Formula  Space group  Case  Functional  Remark  Result
diamond-cubic Ge  -  Sb(Ge)–Va(Ge), net spin moment: 1 μB for charge -2, 0 μB for charge -3  DD-r2SCAN  less sure for a partly filled level; depends on the cell's size  (−2/−3) level relative to the valence band maximum 0.54 eV; (−2/−3) level's depth below the conduction band minimum 0.16 eV
the reaction CH2* + O* → CH* + OH* on Ru(10-11)  -  -  optB88-vdW//rev-vdW-DF2  not checked against measurements  energy change of the surface reaction, each species adsorbed on its own -0.31 eV
amorphous InGaZnO4  -  O atom (neighbours Ga at 1.87 Å (which has 3 O), Ga at 2.00 Å (5 O), In at 2.07 Å (4 O); 2.39 Å from the defect) at an O vacancy (charge +1; the missing O was bonded to 2 In, 1 Ga and 1 Zn; nearest metals Ga at 1.7 Å, In at 2.4 Å, Zn at 2.6 Å, In at 2.8 Å and Zn at 3.2 Å)  LAK on r2SCAN geometries  not checked against measurements; a learned potential made the glass; this form is never the stable one in HSE06  ¹⁷O isotropic hyperfine coupling constant -62.5 MHz; ¹⁷O hyperfine coupling Axx (smallest-magnitude principal value) -49.7 MHz; principal value of A(¹⁷O) with the second-largest magnitude -50.4 MHz; ¹⁷O hyperfine principal value (largest in magnitude) -87.3 MHz
Al(CH3) overlayer on CoAl(110) with both Al and Co exposed  -  0.91 nm² surface supercell  r2SCAN+rVV10//rev-vdW-DF2  not checked against measurements; the slab's lower magnetic state isn't used  ΔEf per adsorbate at 8.8 nm^-2 vs. Al(s), CH4(g), H2(g), mean -0.91 eV
diamond cubic Si  Fd-3m  vanadium interstitial, charge-state-specific ground-state geometry  DFT (r2SCAN)  the spin is unsure  (+1/0) level relative to the valence band maximum 0.57 eV; dε(+1/0)/dP, referenced to the VBM -14 meV/GPa; shift per unit pressure of the (+1/0) trap depth measured from the conduction band edge, EC − ET -3 meV/GPa
gaseous ZrCl3(NHMe)  -  name: trichloro(methylamido)zirconium  CCSD(T)//ωB97X-D3(BJ)  not checked against measurements  vertical ionization energy 9.84 eV; ionization energy (adiabatic) 9.11 eV; electron affinity (vertical) 0.41 eV; adiabatic electron affinity (EA_a) 0.96 eV; anion vertical detachment energy 1.52 eV
methylated amorphous SiO2 with 2.8 Si-CH3/nm² and 1.4 OH/nm² (model of SiOCH)  -  reaction O-H* + Ru(tmm)(CO)3 → O-Ru(CO)3(tmm·H)* (Ru(tmm)(CO)3 = tricarbonyl(trimethylenemethane)ruthenium) at a full inhibitor layer of HCOOH (bound by HCOOH + OH* → CHO2* + H2O; 1.4 per nm²), less one molecule per cell,, 1.45 nm² surface unit cell  r2SCAN+rVV10  not checked against measurements; one patch of a glass that a learned potential made; the slab may have a lower form  apparent barrier (transition state vs. separated reactants) 2.06 eV; reaction barrier from the adsorbed state 2.59 eV; change in transition-state energy due to the inhibitor (inhibited − uninhibited, most favorable site on each) 1.60 eV; reaction energy from the separated reactants to the adsorbed products 1.08 eV
vulcanite CuTe  Pmmn  r2SCAN structure, axes a < b < c  HSE06 + Boltzmann transport with a constant mean free path  not checked against measurements; without dispersion, so weakly bound layers or chains may lie too far apart; the lattice has imaginary phonons at 295 K in one or more functionals  transverse orbital magnetoresistance Δρ/ρ at Bλ = 100 T nm (averaged over three axes) 1.0 %; transverse orbital magnetoresistance Δρ/ρ at Bλ = 1000 T nm (averaged over three axes) 33 %; orbital LMR at B × MFP = 100 T nm (mean of three axes) 1.2 %; orbital LMR at B × MFP = 1000 T nm (mean of three axes) 20 %
the reaction CH3CCHCCH3* → CH3CCHCCH2* + H* on Al-terminated θ-CuAl2(001) precovered with 10.9 O per nm²  -  1.46 nm² cell  RPBE//rev-vdW-DF2  not checked against measurements; the surface itself rearranges; the layer rearranges into a higher form than its reference, and a lower one may exist; the layer has a lower arrangement that the search missed; may include a further rebuilding of the surface  energy change of the surface reaction, each species adsorbed on its own 0.07 eV
bond-breaking step that turns adsorbed AlH2I into adsorbed AlH2 plus iodine adatom on Al/Ir-terminated IrAl(110)  -  -  r2SCAN+rVV10//rev-vdW-DF2  this method puts whole depositions too far uphill; a bond is so stretched that an adsorbate may be little more than its pieces  energy change of the surface reaction, each species adsorbed on its own 0.05 eV
monoclinic HfO2  P21/c  Bi(Hf), net spin moment: 1 μB for charge 0, 0 μB for charge -1  DFT (r2SCAN)  one charge is never the lowest (negative U); such energies were too low in their lab check  vertical luminescence energy for conduction-band electron capture, initial defect charge 0 2.42 eV; Franck-Condon photoionization energy for electron release from charge -1 4.04 eV
free-standing (001) slab of tetragonal (P42/nmc) Hf0.5Zr0.5O2 with 6 cation layers  -  indices based on a 3.6 × 3.6 × 5.2 Å unit cell, layered Hf/Zr ordering, 2 adsorbed NH3 per face, 26 Å² surface cell  r2SCAN+rVV10  not checked against measurements; it may have no barrier to the lower form; only metastable  bulk-referenced out-of-plane strain between cation planes 1 and 2 (labeled from the surface, two-face average) 0.6 %; bulk-referenced out-of-plane strain between cation planes 2 and 3 (labeled from the surface, two-face average) 0.7 %; bulk-referenced out-of-plane strain between cation planes 3 and 4 (labeled from the surface, two-face average) 0.5 %